## β-Si3N4 (P63/m), Ag_{i}, charge +1, atom: Ag with 9 N at 2.39 to 2.82 Å and 5 Si at 2.75 to 3.08 Å, part of the defect
r²SCAN ΔSCF results
remark: such values missed their lab check, which had only other elements
ΔE_B(Ag 3d) relative to Ag_Si (q = -3): 4.53 eV
initial-state contribution to the Ag 3d core-level shift relative to substitutional Ag on the Si site in charge state -3: 3.93 eV
final-state screening term in ΔE_B(Ag 3d) relative to Ag_Si(q = -3): 0.60 eV

## borosilicate glass with 4 B per 15 Si and one extra Ru atom, charge +3, mean over cells' lowest sites
DFT-r2SCAN results
remark: the glass is a bond-switching model
Bader partial charge of ruthenium: 1.56 e
total spin magnetic moment: 1 μ_B

## amorphous Ga-Zn oxide (Ga:Zn = 1:1), O atom (bonded to 2 Ga and 1 Zn; 3.28 Å from the defect) at an O vacancy (charge +2; the missing O was bonded to 2 Ga and 1 Zn; nearest metals Zn at 2.7 Å, Ga at 2.7 Å, Ga at 3.1 Å, Zn at 3.7 Å and Ga at 3.8 Å)
DFT-r2SCAN results
remark: such values missed their lab check; a learned potential made the glass
¹⁷O quadrupole coupling C_Q (eQV_zz/h): 5.71 MHz
asymmetry parameter η of the electric field gradient tensor: 0.33

## reaction Ru(CH3NC(CH3)NCH2)(Me-amd)(CO)2* → Ru(Me-amd)(CO)2* + CH3NC(CH3)NCH2* on Al-terminated RuAl(100), Me-amd: N,N'-dimethylacetamidinate
r²SCAN+rVV10//rev-vdW-DF2 results
remark: this method puts whole depositions too far uphill
surface reaction energy ΔE, each adsorbate in its own cell: -1.38 eV

## 4H-SiC (P63mc), O_{C}, 4H polytype, charge +1, spin 1/2, on the hexagonal site of C, about Cs symmetry, nucleus: Si with 4 C at 1.87 to 1.89 Å, 2.89 Å from the atom with the most spin
DFT-HSE06 results
remark: the isotropic part lacks core polarization
eigenvalue of A(²⁹Si) closest to zero: -20.4 MHz
²⁹Si principal hyperfine coupling constant (intermediate in magnitude): -21.5 MHz
largest-magnitude principal component of A(²⁹Si): -26.8 MHz

## H-terminated Ge(111), reaction H(g) + H* → H2(g) (abstraction by a radical) at a surface Ge atom, 1.25 nm² cell
r²SCAN+rVV10 results
remark: not checked against measurements
E_rxn (separated products vs. separated reactants): -1.50 eV
E(adsorbed products) − E(separated reactants), before desorption: -1.52 eV
desorption energy of the volatile product: 0.02 eV

## Ta2V3Si (P63/mmc), r2SCAN structure
LAK results
a-axis ρ₀λ figure of merit in the constant-mean-free-path approximation: 15.6 ×10⁻¹⁶ Ω m²
resistivity–mean free path product for transport along c, constant-λ approximation: 9.23 ×10⁻¹⁶ Ω m²
ρλ (constant λ, from direction-averaged σ): 12.7 ×10⁻¹⁶ Ω m²

## bixbyite In2O3, N_{i}, charge +1, spin 1, about C1 symmetry, nucleus: O with 1 N at 1.25 Å and 2 In at 2.19 to 2.36 Å, part of the defect, 1.25 Å from the atom with the most spin
PBEsol on HSE06 geometries results
¹⁷O A_iso: -11.5 MHz
electron–nuclear dipolar coupling constant T for ¹⁷O (A∥ = A_iso + 2T): 26.8 MHz
nuclear quadrupole coupling constant of ¹⁷O: -6.76 MHz
N↑ − N↓ in the atom's Voronoi cell: 0.601 electrons

## Mo–O bond cleavage in MoO2(OH)-OMoO2OH (MoO3 cluster model) by HO2⁻ in aqueous solution with the anion's O–O bond left intact, 3 further explicit waters, etchant at 1 mol/L, a path on which the metal first binds the new group
B3LYP-D4/C-PCM results
remark: this method missed its lab check; the vibrations don't confirm a saddle; the metal has fewer neighbors than in many solids, so may react far more easily than its film; the metal may hold too few waters; ωB97M-V's barriers on metals are below measured ones; forms with a further bridge, which can be much lower, were left out
Gibbs free energy increase at 25 °C between the two points that define the ωB97M-V barrier: 64.8 kJ/mol

## tetragonal ZrO2, Pd_{i}
DD-RSH-CAM results
remark: a further charge may be stable; a lower state may be missing; this method missed its lab check
highest stable charge q: 4 e
minimum stable charge state: 0.00 e

## amorphous InGaZnO4 (cooled at 3 K/ps), Zn atom (bonded to 5 O; 3.76 Å from the defect) at an O vacancy holding one H (charge -1; as H on metal; the missing O was bonded to 2 Ga and 2 Zn; nearest metals Zn at 1.3 Å, Zn at 1.6 Å, Ga at 2.3 Å, In at 2.8 Å and Ga at 3.2 Å)
LAK on r²SCAN geometries results
remark: such values missed their lab check; a learned potential made the glass; it may ionize in a larger cell; metals trap two of the electrons, and in HSE06 such forms are almost never as stable as charge +1
⁶⁷Zn quadrupolar coupling constant C_Q: 13.0 MHz

## BPSG with an atomic ratio B:P:Si = 3:2:14 (modeled as Si28B6P4O75), reaction B-O + H2 → B-H + H-O of one molecule with one B-O bond, at one 1.37 Å bond picked for a low transition state, with the attacked B bonded to 3 O, and the leaving O to 1 B and 1 Si at an angle of 129° to the bond
r²SCAN on r²SCAN+rVV10 geometries results
remark: not checked against measurements; the glass is a bond-switching model
energy of the unreacted molecule adjacent to the bond vs. the isolated molecule and guest-free glass: 0.47 eV

## Hf(NMe2)4 adsorbed on amorphous HfO2 with 6.7 OH per nm², coverage 0.84 per nm², intact
rev-vdW-DF2//r²SCAN+rVV10 results
remark: not checked against measurements; one small patch, and a learned potential made the glass; at best metastable, as a reacted form is lower in r2SCAN+rVV10; a bond of the surface opens
E_ads (negative for stable adsorption): -1.83 eV

## the third transition state in the aqueous cleavage of the Ga-O bond of Ga(OH)2(H2O)-OGa(OH)2(H2O) (a cluster model of Ga2O3) by oxalic acid, 3 further explicit waters, etchant at 1 mol/L, a path on which the metal first binds the new group; at this point: Ga-O breaks and H transfer
B3LYP-D4/C-PCM results
Ga–O distance to the leaving group: 3.045 Å
imaginary-mode frequency ν_i (magnitude): 70 1/cm

## amorphous mixed oxide of indium, gallium and zinc in the atomic proportions 1:3:6, O atom (neighbours Ga at 1.85 Å (which has 4 O), Zn at 1.89 Å (3 O), Zn at 1.99 Å (4 O); 3.27 Å from the defect) at an O vacancy (charge +1; the missing O was bonded to 4 Zn; nearest metals Zn at 1.9 Å, Zn at 2.0 Å, Zn at 2.8 Å, Zn at 2.9 Å and Zn at 3.2 Å)
HSE06 on r²SCAN geometries results
remark: a learned potential made the glass; this form is never the stable one in HSE06
local s spin magnetization inside the PAW sphere: 0.004 electrons
p spin population ρ_p inside the atom's PAW sphere: 0.028 electrons

## alpha-quartz SiO2 (P3221), interstitial Fe, in its lowest form at each charge
DD-r²SCAN results
remark: the supercell may bias an open shell's anisotropy; not checked against measurements
lowest eigenvalue of the elastic dipole tensor in charge state +1, with the Fermi level at the VBM (positive for lattice expansion): 1.5 eV
intermediate principal value of the elastic dipole tensor (positive = expansive) for charge state +1, Fermi level at the VBM: 1.7 eV
largest elastic dipole eigenvalue at charge +1, Fermi energy at the valence-band maximum (positive if the lattice expands): 5.0 eV

## gaseous GaF2I
RPBE//r²SCAN+rVV10 results
remark: only r2SCAN+rVV10 has a lab check's verdict
energy change on forming the dimer from two monomers, per dimer: -1.05 eV

## gaseous Te(SiMe3)Cl, name: chloro(trimethylsilyl)tellurium
binary-encounter-Bethe (BEB) theory on Hartree-Fock orbitals with an ωB97M-V threshold results
remark: not checked against measurements
peak total electron-impact ionisation cross-section: 20.1 Å²
electron ionization (EI) cross-section peak energy: 65 eV

## adlayer of tmeda on Ni/Si-terminated NiSi(111), 1.54 nm² cell, tmeda: tetramethylethylenediamine
optB88-vdW//rev-vdW-DF2 results
remark: not checked against measurements
integral adsorption energy per adsorbate at 0.6 nm⁻² (negative if bound): -1.85 eV
integral adsorption energy per adsorbate at 1.3 nm⁻² (negative if bound): -1.66 eV
integral adsorption energy per adsorbate at 1.9 nm⁻² (negative if bound): -1.46 eV
integral adsorption energy per adsorbate at 2.6 nm⁻² (negative if bound): -1.39 eV

## the gas-phase dissociation ReOF2 → ReOF + F
ωB97M-V//ωB97X-D3(BJ) results
remark: not checked against measurements
bond dissociation energy at 0 K: 5.45 eV

## wurtzite BeO (P63mc), averaged over directions
PBEsol (partly with r²SCAN force constants) + Boltzmann transport (3- and 4-phonon scattering) results
remark: not checked against measurements
κ_L (300 K, isotopically pure): 379 W/m-K

## initially clean (100) surface of MgO after 8.5 O per nm² have each been replaced by 2 F, reaction O(surface) + F2(g) → 2 F(surface) + 1/2 O2(g), 1.41 nm² cell
RPBE//r²SCAN+rVV10 results
remark: not checked against measurements; a rebuilt layer, which a real surface needn't reach
avg. reaction energy, zero to current coverage: -5.05 eV

## a-In-Zn-O (cation ratio In:Zn = 1:1), O atom (bonded to 3 In and 1 Zn; 3.02 Å from the defect) at interstitial H (charge -1; as H on metal; nearest metals Zn at 1.6 Å, In at 2.1 Å, In at 2.3 Å, Zn at 2.6 Å and Zn at 3.1 Å)
LAK on r²SCAN geometries results
remark: such values missed their lab check; a learned potential made the glass; usually not the lowest form at this charge; includes a lasting rearrangement of the glass
¹⁷O quadrupole coupling C_Q (eQV_zz/h): 1.86 MHz

## Si(110), with one H on each top Si atom, recoil ejection of SiH from the surface, kick 50° from the outward normal at a random open azimuth to the group SiH as a whole, which has 3 Si-Si bonds to the surface and whose Si lies 1.22 Å below the highest atom, 1.25 nm² cell at 0 K, one trajectory after a recoil of 12.64 eV
r²SCAN molecular dynamics results
height gain of the SiH after 8.91 fs: 0.51 Å
height gain of the SiH after 18.6 fs: 1.03 Å
height gain of the SiH after 28.6 fs: 1.50 Å
height gain of the SiH after 40.76 fs: 2.01 Å
height gain of the SiH after 54.9 fs: 2.52 Å
height gain of the SiH after 70.25 fs: 3.00 Å